Simulation summary

Calculations on solid Cu3(C11H24N3)2(NMe2) (C11H24N3 has SMILES CN(C)C(=NC(C)(C)C)[N-]C(C)(C)C) (molecular crystal, space group P21/c, 4 formula units per primitive cell) with rev-vdW-DF2 yield a mean Cu-N bond length of 1.889 Å, a mean bridged Cu-Cu distance of 2.669 Å, a shortest intermolecular H-H contact of 2.01 Å, a shortest intermolecular C-H contact of 2.79 Å, a shortest intermolecular C-C contact of 3.54 Å and a shortest intermolecular Cu-C contact of 3.65 Å.